Simulation summary

MACE-MPA-0 (machine-learned potential) gives hexagonal Bi1 Fe1 La2 O6 in P6̄m2, #187 a shear modulus (Hill average) of 39.63 GPa, a Young's modulus (Hill average) of 107.2 GPa, an elastic constant C11 of 175.4 GPa, an elastic constant C12 of 114.8 GPa, an elastic constant C13 of 88.71 GPa and an elastic constant C33 of 158.7 GPa.
GFN1-xTB (tight binding) predicts that zinc-blende AlP in F-43m has a shear modulus (Hill average) of 37.89 GPa, a Young's modulus (Hill average) of 96.13 GPa, an elastic constant C11 of 102.5 GPa, an elastic constant C12 of 52.64 GPa, an elastic constant C44 of 50.14 GPa and a Poisson's ratio (Hill average) of 0.269.
Stillinger-Weber (force field) gives trigonal Hg6 Se5 Te1 in P3m1, #156 a shear modulus (Hill average) of 17.30 GPa, a Young's modulus (Hill average) of 46.43 GPa, an elastic constant C11 of 71.99 GPa, an elastic constant C12 of 38.21 GPa, an elastic constant C13 of 35.45 GPa and an elastic constant C33 of 78.61 GPa.
SevenNet-l3i5 (machine-learned potential) gives tetragonal K1 La1 O6 Zr2 in P4/mmm, #123 a shear modulus (Hill average) of 77.46 GPa, a Young's modulus (Hill average) of 199.1 GPa, an elastic constant C11 of 286.3 GPa, an elastic constant C12 of 68.63 GPa, an elastic constant C13 of 92.12 GPa and an elastic constant C33 of 315.6 GPa.
MACE-MPA-0 (machine-learned potential) gives orthorhombic Mg5 S3 Se1 Te1 in Imm2, #44 a shear modulus (Hill average) of 16.85 GPa and a Young's modulus (Hill average) of 45.29 GPa.
WC gives CaMg2Bi2 in P-3m1 (on the lattice of CaMg2Sb2) a shear modulus (Hill average) of 27.41 GPa, a Young's modulus (Hill average) of 69.39 GPa, an elastic constant C11 of 87.32 GPa, an elastic constant C12 of 36.21 GPa and an elastic constant C13 of 31.20 GPa.
PBE gives trigonal ordered AlP₀.₅As₀.₅ in P3m1, #156 a shear modulus (Hill average) of 41.96 GPa, a Young's modulus (Hill average) of 106.0 GPa, an elastic constant C11 of 136.5 GPa, an elastic constant C12 of 50.36 GPa and an elastic constant C13 of 35.77 GPa.
GFN1-xTB (tight binding) gives InB3N4 in P-43m a shear modulus (Hill average) of 123.6 GPa, a Young's modulus (Hill average) of 318.2 GPa, an elastic constant C11 of 382.3 GPa, an elastic constant C12 of 182.7 GPa and an elastic constant C44 of 142.6 GPa.
PET-OMat-S (machine-learned potential) gives hexagonal Ni3 Pd1 in P6̄m2, #187 a shear modulus (Hill average) of 63.04 GPa, a Young's modulus (Hill average) of 170.2 GPa, an elastic constant C11 of 289.3 GPa, an elastic constant C12 of 151.6 GPa, an elastic constant C13 of 126.3 GPa and an elastic constant C33 of 310.9 GPa.
PBE predicts that Ca2Bi in I4/mmm (remark: doubtful) has a shear modulus (Hill average) of 23.00 GPa, a Young's modulus (Hill average) of 55.43 GPa, an elastic constant C11 of 54.94 GPa, an elastic constant C12 of 15.52 GPa, an elastic constant C13 of 16.46 GPa and an elastic constant C33 of 79.10 GPa.
MACE-MPA-0 (machine-learned potential) predicts that orthorhombic Al2 Li1 Na1 Se4 in C222₁, #20 has a shear modulus (Hill average) of 8.22 GPa, a Young's modulus (Hill average) of 22.48 GPa, a Poisson's ratio (Hill average) of 0.368, a longitudinal speed of sound in a polycrystal of 3.509 km/s, a transverse speed of sound in a polycrystal of 1.604 km/s and an elastic Debye temperature of 181.8 K.
MACE-MPA-0 (machine-learned potential) predicts that rhombohedral Mg1 O6 Sn2 Zn1 in R3, #146 has a shear modulus (Hill average) of 57.72 GPa, a Young's modulus (Hill average) of 153.1 GPa, an elastic constant C11 of 269.2 GPa, an elastic constant C12 of 125.2 GPa, an elastic constant C13 of 84.10 GPa and an elastic constant C33 of 215.7 GPa.
PET-OMAD-S+D3(BJ) (machine-learned potential) gives trigonal Al3 P2 Sb1 in P3m1, #156 (lattice fixed to that of Ga₃P₂Sb) a shear modulus (Hill average) of 32.65 GPa, a Young's modulus (Hill average) of 86.11 GPa, an elastic constant C11 of 123.2 GPa, an elastic constant C12 of 60.62 GPa, an elastic constant C13 of 47.89 GPa and an elastic constant C33 of 154.6 GPa.
MEAM (force field) predicts that MnCoNi6 in Pmm2 has a shear modulus (Hill average) of 82.92 GPa and a Young's modulus (Hill average) of 216.7 GPa.
MACE-MPA-0 (machine-learned potential) predicts that hexagonal Cr1 Hf2 N6 Ti3 in P6̄, #174 has a shear modulus (Hill average) of 87.50 GPa, a Young's modulus (Hill average) of 230.8 GPa, an elastic constant C11 of 333.0 GPa, an elastic constant C12 of 200.5 GPa, an elastic constant C13 of 93.38 GPa and an elastic constant C33 of 472.1 GPa.
MACE-MPA-0 (machine-learned potential) predicts that rhombohedral Al1 B4 N4 P1 in R3m, #160 has a shear modulus (Hill average) of 126.6 GPa, a Young's modulus (Hill average) of 323.5 GPa, an elastic constant C11 of 399.2 GPa, an elastic constant C12 of 149.8 GPa, an elastic constant C13 of 135.0 GPa and an elastic constant C33 of 561.9 GPa.
PET-OMat-S (machine-learned potential) gives rhombohedral ordered ZnS₀.₂Te₀.₈ in R3m, #160 a shear modulus (Hill average) of 21.51 GPa, a Young's modulus (Hill average) of 55.59 GPa, an elastic constant C11 of 77.09 GPa, an elastic constant C12 of 31.08 GPa, an elastic constant C13 of 23.48 GPa and an elastic constant C33 of 90.51 GPa.
PBEsol gives TaNb3N4 in Pmm2 (remark: doubtful) a shear modulus (Hill average) of 245.6 GPa, a Young's modulus (Hill average) of 595.4 GPa, a Poisson's ratio (Hill average) of 0.212, a longitudinal speed of sound in a polycrystal of 8.178 km/s, a transverse speed of sound in a polycrystal of 4.943 km/s and an elastic Debye temperature of 739.4 K.
MACE-MPA-0 (machine-learned potential) gives Heusler Co2MnSb in Fm-3m a shear modulus (Hill average) of 55.83 GPa, a Young's modulus (Hill average) of 150.5 GPa, an elastic constant C11 of 197.1 GPa, an elastic constant C12 of 148.8 GPa, an elastic constant C44 of 96.83 GPa and a Poisson's ratio (Hill average) of 0.348.
MACE-MPA-0 (machine-learned potential) gives rhombohedral Co2 Pt1 Ru2 Si10 in R3m, #160 a shear modulus (Hill average) of 19.26 GPa, a Young's modulus (Hill average) of 55.58 GPa, an elastic constant C11 of 189.9 GPa, an elastic constant C12 of 134.1 GPa, an elastic constant C13 of 148.6 GPa and an elastic constant C33 of 227.0 GPa.
MACE-MPA-0 (machine-learned potential) predicts that orthorhombic ordered Mg₀.₇₅Zn₀.₂₅O in Cmmm, #65 has a shear modulus (Hill average) of 96.08 GPa, a Young's modulus (Hill average) of 238.6 GPa, an energy relative to the P3m1 structure of -31.50 meV/atom, a Poisson's ratio (Hill average) of 0.242, a longitudinal speed of sound in a polycrystal of 8.098 km/s and a transverse speed of sound in a polycrystal of 4.726 km/s.
PET-OMat-S (machine-learned potential) gives TiGeC2 in P63mc a shear modulus (Hill average) of 68.97 GPa, a Young's modulus (Hill average) of 180.4 GPa, an elastic constant C11 of 283.8 GPa, an elastic constant C12 of 104.4 GPa, an elastic constant C13 of 86.19 GPa and an elastic constant C33 of 289.3 GPa.
PBE+D3(BJ) gives rhombohedral ordered InTe₀.₅Se₀.₅ in R3m, #160 a shear modulus (Hill average) of 13.32 GPa, a Young's modulus (Hill average) of 33.95 GPa, an elastic constant C11 of 54.79 GPa, an elastic constant C12 of 16.44 GPa, an elastic constant C13 of 14.57 GPa and an elastic constant C33 of 32.75 GPa.
Experimentally, TiN (Fm-3m) has a shear modulus of 210 GPa (polycrystal, 298 K), a Young's modulus of 345 GPa, a C11 of 625 GPa (cubic), a C12 of 165 GPa (cubic) and a C44 of 163 GPa (cubic). MACE-MPA-0 (machine-learned potential) gives δ-titanium nitride a shear modulus (Hill average) of 163.9 GPa, a Young's modulus (Hill average) of 401.4 GPa, an elastic constant C11 of 542.7 GPa, an elastic constant C12 of 92.23 GPa and an elastic constant C44 of 132.3 GPa.